| Compound | Space group | System | Theory | Remark | Result |
|---|---|---|---|---|---|
| Ba2NaOsO6 | Fm-3m | neutral Ba vacancy, 30-atom cell | DFT-r2SCAN | - | total magnetic moment per cell 0.553 μB; largest local magnetic moment (spin contribution) 0.179 μB |
| Fe4Pt5Ni7 | Cmm2, No. 35 | iridium replacing platinum (site 4 of 4), x_Ir = 20% | r2SCAN+rVV10 | doubtful | total magnetic moment per cell 21.17 μB |
| ordered MgSn0.5Si0.5O3 | R3, No. 146 | gallium replacing tin, substitution level 1/4 | DFT-PBE | - | total magnetic moment per cell 1 μB; largest local magnetic moment (spin contribution) 0.083 μB |
| ordered In0.2Ga0.8N | I-4, No. 82 | carbon replacing nitrogen (next to 4 Ga), substitution level 1/15 | PBEsol+D3(BJ) | doubtful | total magnetic moment per cell 0.173 μB; largest local magnetic moment (spin contribution) 0.055 μB |